| Compound | System | Functional | Remark | Result |
|---|---|---|---|---|
| the aqueous reaction Si(OH)2(CH3)2 + HF → SiF(OH)(CH3)2 + H2O | undissociated molecules at 1 mol/L in pure water, no explicit solvent | DLPNO-CCSD(T)/CBS//B3LYP-D4 plus ωB97M-V/SMD solvation | checked against only a few measurements; the continuum hydrates HF too weakly | ΔrG(25 °C) -42.2 kJ mol⁻¹ |
| HCl + Zn(OH)(OGa(OH)2(H2O))(H2O)2 = GaCl(OH)2(H2O) + Zn(OH)2(H2O)2 (aqueous, left to right) | purely implicit solvation in pure water, undissociated molecules at 1 M | r²SCAN-D4/SMD//B3LYP-D4 | checked against only a few measurements | ΔrG(25 °C) 6.6 kJ mol⁻¹ |
| aqueous reaction C6H18O3Si3 (SMILES C[Si]1(C)O[Si](C)(C)O[Si](C)(C)O1) + H2O → Si(OH)(CH3)2(OSi(CH3)2(OSi(OH)(CH3)2)) | purely implicit solvation in pure water, undissociated molecules at 1 M | DLPNO-CCSD(T)/CBS//B3LYP-D4 plus ωB97M-V/SMD solvation | checked against only a few measurements | ΔrG(25 °C) 21.1 kJ mol⁻¹ |
| aqueous reaction with reactants HCl and Si2H6 and products SiH3Cl and SiH4 | purely implicit solvation in pure water, undissociated molecules at 1 M | PBE0-D3(BJ)/SMD//B3LYP-D4 | checked against only a few measurements | ΔrG(25 °C) -73.9 kJ mol⁻¹ |
| aqueous reaction with reactants HF and SiF(NH2)2(NHSiH3) and products SiH3(NH2) and SiF2(NH2)2 | purely implicit solvation in pure water, undissociated molecules at 1 M | r²SCAN-D4/SMD//B3LYP-D4 | checked against only a few measurements; the continuum hydrates HF too weakly | ΔrG(25 °C) -81.5 kJ mol⁻¹ |
| aqueous reaction with reactants HCl and Si(OH)3(NH2) and products NH3 and SiCl(OH)3 | purely implicit solvation in pure water, undissociated molecules at 1 M | r²SCAN-D4/SMD//B3LYP-D4 | checked against only a few measurements | ΔrG(25 °C) -37.9 kJ mol⁻¹ |
| solution-phase process CH3C(O)OOH + [SiH2(OH)(BH3)]⁻ → CH3COOH + [SiH2(OH)(OBH3)]⁻ (solvent: water) | purely implicit solvation in pure water, undissociated molecules at 1 M | ωB97M-V/SMD//B3LYP-D4 | checked against only a few measurements | ΔrG(25 °C) -480.7 kJ mol⁻¹; reaction electronic energy -492.5 kJ mol⁻¹ |
| aqueous reaction Si(NH2)3(N(CH3)(SiH3)) + H3PO4 → SiH3(NHCH3) + Si(NH2)3(OP(O)(OH)2) | purely implicit solvation in pure water, undissociated molecules at 1 M | r²SCAN-D4/SMD//B3LYP-D4 | checked against only a few measurements | ΔrG(25 °C) -90.1 kJ mol⁻¹ |